DFT results

Compound	Method	Sommerfeld coefficient γ in r2SCAN [mJ/(mol K²)]
cubic perovskite NbBaO₃	r2SCAN with the coupling to phonons	3.53